neutral In–P bond hydrolysis in In(OH)2(H2O)–PH2 (InP cluster model) in water, no further explicit waters, etchant at 1 mol/L, hydrolysis / ωB97M-V/SMD//B3LYP-D4 (remark: this method missed its lab check; includes the metal's uptake of water; the metal may hold too few waters) / ΔGRC relative to isolated reactants (T = 25 °C) 5.1 kJ/mol / Gibbs energy at 25 °C of the activated complex (forming In···O, breaking In···P, transfer of H) minus that of the isolated reactants 133.2 kJ/mol / G_rel of the product complex (25 °C, reference: infinitely separated reactants) 47.1 kJ/mol
Cl segregant at the Ti-terminated Rh(111)/TiN(111) coincidence interface, one solute atom per 1.00 nm², matched at 16:13 surface cells, rotated by 13.9°, TiN strained by -0.4% and -0.4% / DFT-PBEsol (remark: not checked against measurements; an idealized interface, with no sites tried inside the TiN) / ΔE_seg for the most stable segregation site, bulk Rh substitutional reference (negative = attractive) -0.88 eV
a-InGaZnO4 (low density, 5.53 g/cc), In atom (neighbours O at 2.04, 2.06, 2.07 and 2.12 Å; nearest metal Zn at 3.31 Å; 2.55 Å from the defect) at an O vacancy (charge +2; the missing O was bonded to 3 In and 1 Ga; nearest metals Ga at 2.1 Å, In at 2.4 Å, In at 2.4 Å, In at 2.6 Å and In at 3.1 Å) / LAK on r2SCAN geometries (remark: such values missed their lab check, which had only other elements; a learned potential made the glass; the sign means little, as η is near 1) / ¹¹⁵In quadrupolar coupling constant C_Q -196 MHz / asymmetry parameter of the nuclear quadrupole interaction 0.96
baddeleyite-type HfO2, Cu dopant on a Hf site, charge -2, spin 1/2, about C1 symmetry, nucleus: O with 1 Cu at 2.11 Å and 3 Hf at 2.12 to 2.22 Å, 2.11 Å from the atom with the most spin / DFT-HSE06 / ¹⁷O A_iso -40.0 MHz / b(¹⁷O) in A∥ = a + 2b -11.5 MHz / CQ(¹⁷O) -1.42 MHz / nuclear quadrupole coupling asymmetry η 0.41 / ∫(ρ↑ − ρ↓) dV over the atom's Voronoi cell 0.063 electrons / integrated s spin density inside the atomic PAW sphere 0.005 electrons
rock salt AlN with O on 12.5% of the anion sites and compensating vacancies on 4.17% of the cation sites, stress-free, Al46N42O6 cell / HSE06 on r2SCAN+rVV10 geometries (remark: the same calculation in r2SCAN+rVV10 missed its lab check) / ΔE relative to wurtzite 257.9 meV per formula unit
monoclinic HfO2 of space group P21/c doped with Nb at a 12.5% cation-site fraction and N at a 6.25% anion-site fraction, stress-free, one quasi-random Hf28Nb4O60N4 cell / r2SCAN+rVV10 / tr(ε^S)/3 (static, relative) 19.6 / lowest principal low-frequency permittivity at constant strain, electronic plus ionic 15.5 / intermediate principal static dielectric constant at constant strain 21.1 / largest principal low-frequency dielectric constant, clamped (fixed strain) 22.3
bare molybdenum(110), reaction MoCp2H2 → C10H11Mo* + H* (by C-H scission; MoCp2H2 = bis(cyclopentadienyl)dihydridomolybdenum), 1.12 nm² cell / RPBE//r2SCAN+rVV10 (remark: r2SCAN+rVV10 missed its lab check on barriers; the adsorbed molecule has a nearly broken bond) / Ea from the adsorbed state 0.42 eV
N replacing O, plus added H, near the interface of an amorphous HfO2 layer on amorphous InGaZn4O7, 6.7 Å into the amorphous InGaZn4O7 from interface 1 / DFT-HSE06 (remark: one site in one model; the passivant doesn't stay bonded at the defect; this method missed its lab check) / isotropic 14N hyperfine parameter at the most spin-polarized atom in charge state +1 28.2 MHz